crystal, space group, functional, remark, result, experiment
CaWO4, Cmc21, r²SCAN, has imaginary modes, optical dielectric constant 4.72; refractive index n 2.17; optical birefringence 0.155; reflectance R (hν < Eg) 0.137; electronic dipole polarizability 10.2 Å³ per formula unit; max. polar LO freq. 906 1/cm, "CaWO4 (I41/a): refractive index 1.92 (at 430 nm); CaWO4 (scheelite, I41/a): electronic permittivity 3.65 (in the basal plane), size of the birefringence 0.016 (single crystal, at 589 nm)"
tetragonal Ba₂YTaO₆, -, r²SCAN, -, optical dielectric constant 4.26; ε_ionic 31.2; refractive index n 2.06; optical birefringence 0.010; reflectance R (hν < Eg) 0.121; electronic dipole polarizability 18.8 Å³ per formula unit, -
CdBeTe₂, #31, HSE06, -, optical dielectric constant 7.10; refractive index n 2.66; optical birefringence 0.098; reflectance R (hν < Eg) 0.206; electronic dipole polarizability 17.8 Å³ per formula unit, -
K₂HfF₆, #15, HSE06, -, optical dielectric constant 2.15; refractive index n 1.47; optical birefringence 0.025; reflectance R (hν < Eg) 0.036; electronic dipole polarizability 8.49 Å³ per formula unit, "refractive index 1.449 (monoclinic, single crystal, least principal value)"
ThNF, #166, r²SCAN, -, optical dielectric constant 4.92; ε_ionic 13.8; refractive index n 2.22; optical birefringence 0.269; reflectance R (hν < Eg) 0.143; electronic dipole polarizability 6.37 Å³ per formula unit, -
Ba₄Zr₃TiO₁₂, #107, r²SCAN, has imaginary modes, optical dielectric constant 4.77; refractive index n 2.18; optical birefringence 0.011; reflectance R (hν < Eg) 0.138; electronic dipole polarizability 38.1 Å³ per formula unit; max. polar LO freq. 792 1/cm, -
C₁₀H₁₀LiNO₃, #5, HSE06, -, optical dielectric constant 2.83; refractive index n 1.68; optical birefringence 0.221; reflectance R (hν < Eg) 0.064; electronic dipole polarizability 20.5 Å³ per formula unit, -
Sr2YSbO6, P21/c, HSE06, -, optical dielectric constant 3.56; refractive index n 1.89; optical birefringence 0.008; reflectance R (hν < Eg) 0.094; electronic dipole polarizability 15.5 Å³ per formula unit, -